Calculated properties

compound & system & theory & remark & d(N–N) at the saddle point for the bond being cleaved [Å] & ν_imag of the transition state (magnitude, slab frozen) [1/cm] & net Bader charge of the adsorbate at the transition state [e] & change in forward activation energy on including zero-point energy [eV] \\
\hline
dissociation step *(CH3)2NNH2 → *N(CH3)2 + *NH2 on F/Ru(0001) with 11.8 F atoms per nm² already on the surface & supercell area of 1.02 nm² & rev-vdW-DF2 & the barrier may be too high, as the path starts above the reactants' lowest state & 2.26 & 222 & 0.17 & -0.08 \\